## Ba5Ga2Bi5 in C2/m, (110) surface plane, 4.5 Å thick
r²SCAN results
E_vac − E_F: 2.9 eV

## TiTaAlN in P-6m2
PBEsol results
elastic stiffness coefficient c33: 341.1 GPa
elastic stiffness coefficient c44: 142.8 GPa
ν_VRH: 0.245
longitudinal sound velocity v_l (polycrystalline): 6.424 km s⁻¹
v_t (polycrystal): 3.735 km s⁻¹
θ_D from elastic constants: 521.1 K

## BaLa3 in P4/mmm, (110) surface, 5.2 Å film
r²SCAN results
surface energy per unit area: 0.5 J m⁻²

## LaCuO3 in Pbcm, (100) surface, 8.0 Å film
r²SCAN results
surface energy per unit area: 0.9 J m⁻²

## Ba2SrMg in P4mm, neutral Ba monovacancy (V(Ba)) (12-fold site), supercell of 32 atoms
PBEsol results
density of states within about 0.4 eV of the Fermi energy: 1.350 states/eV per atom

## NbTi3O8 in Pmm2, neutral Ti interstitial (Ti(i)), supercell size: 24 atoms, reference: pure elements
LDA results
remark: doubtful: it includes the strain energy of another functional's geometry
defect formation enthalpy ΔH_f: 1.0 eV

## Co2CuAl2 in I4/mmm, (110) surface plane, 6.0 Å thick
r²SCAN results
density of states within about 0.2 eV of the Fermi energy: 0.540 states/eV per atom
spin polarisation of the electronic states near the Fermi level: -55.33 %
largest on-site spin moment: 1.612 μ_B

## LaY3Ag2 in P4/mmm
r²SCAN results
B_0: 47 GPa

## Pd2NiAu3Sn6 in C2/m, (110) surface plane, 4.0 Å thick
HSE06 results
calculated band-gap energy: 0.0 eV

## MgSc2Hf in P4/mmm, neutral Hf-on-Mg antisite (Hf(Mg)), supercell size: 48 atoms, reference: pure elements
r²SCAN results
defect formation enthalpy ΔH_f: 1.4 eV

## CaRh2Al2 in P4/mbm
r²SCAN results
formation energy: -0.8 eV per atom

## In5GaP4As2 in P-4m2, Sb at the P position (Sb(P)) (next to 4 In), on 1 of 8 sublattice sites
HSE06 results
calculated largest E_g near the Fermi energy: 0.863 eV
calculated energy separation between the highest filled and lowest empty states: 0.863 eV